Calculated properties

rSCAN predicts that orthorhombic Mg6SiGe3 (No. 38) has an electronic DOS in a window of about ±0.4 eV centered on the Fermi energy of 0.277 states/eV per atom.

DFT-r2SCAN predicts that rhombohedral MgZn4Se2Te3 (No. 160) has a harmonic average of the effective mass of holes over crystal directions of 0.301 m₀.

MACE-MPA-0 (machine-learned potential) predicts that hexagonal Co10CuPd (No. 187) has a mean atomic volume of 11.5 Å³ per atom.

DFT-HSE06 gives Na4Li4HfSnO8 (P-1) a calculated band-gap energy of 4.23 eV.

BEEF-vdW gives Hf2S2SeTe (Cm) (Cm order with 30% unlike pairs) (remark: doubtful: it includes the strain energy of another functional's geometry) a total energy with respect to the Pm configuration with 60% unlike-atom pairs of -8.438 meV per atom.

DFT (LDA) gives tetragonal ZrPt3 (No. 139) an electronic DOS in a window of about ±0.2 eV centered on the Fermi energy of 0.427 states/eV per atom and an avg. Fermi velocity vF of 4.278 10⁵ m/s.

r²SCAN+D3(BJ)-ATM predicts that triclinic HfTiV2Se2Te6 (No. 1) (remark: doubtful: it includes the strain energy of another functional's geometry) has a ΔEf of -0.76 eV atom⁻¹.

PBEsol+DMFT predicts that trigonal Mn6CN2 (No. 162) (pressurized to 10 GPa) has a largest lasting magnetic moment of any d shell in the paramagnetic regime of 1.233 Bohr magnetons, a max. instantaneous d moment of 2.323 Bohr magnetons and a m*/m_band of 2.728.

OFR2 predicts that NbW7 (P4/mmm) (at 12 GPa) has a calculated band-gap energy of 0.00 eV.

DFT-r2SCAN gives CaO2 (Pa-3) a mean atomic volume of 13.3 Å³ per atom.

vdW-DF-cx gives cubic perovskite BaNbO3 (No. 221) (pressurized to 12 GPa) an electronic DOS in a window of about ±0.2 eV centered on the Fermi energy of 0.227 states/eV per atom.

DFT-PBEsol predicts that cubic Ti3Cr5 (No. 229) (remark: doubtful) has a mean atomic volume of 12.8 Å³ per atom.